Computed values

PBEsol (partly with r²SCAN force constants) + T-matrix predicts that the $\mathrm{Ti_{Si}}$ defect in 4H-silicon carbide (4H structure, k site of the Si sublattice, charge-neutral defect) (remark: not checked against measurements; from a small supercell, whose images affect the defect strongly) has a lowest phonon scattering resonance frequency (sharp or broad) from phase-shift analysis of 5.9 THz. PBEsol (partly with r²SCAN force constants) + T-matrix gives the $\mathrm{Ti_{Sn}}$ defect in rutile tin dioxide (P4$_2$/mnm, no. 136) (neutral charge state) (remark: not checked against measurements) a lowest phonon scattering resonance frequency (sharp or broad) from phase-shift analysis of 6.6 THz.